Simulation summary

Within MACE-MPA-0 (machine-learned potential), orthorhombic YV₂CoH₆ (Amm2, #38) is found to have a mean atomic volume of 8.1 Å³/atom. Within DFT-PBE, rhombohedral Cd₂SbBr (R3̄m, #166) is found to have a mean atomic volume of 29.2 Å³/atom. Within DFT-PBEsol, TiW7 (Cmmm) is found to have a mean atomic volume of 15.7 Å³/atom. Within SevenNet-0 (machine-learned potential), trigonal CoPdNi (P3m1, #156) (under biaxial strain of -1% in the (112̄0) plane) is found to have a mean atomic volume of 12.5 Å³/atom.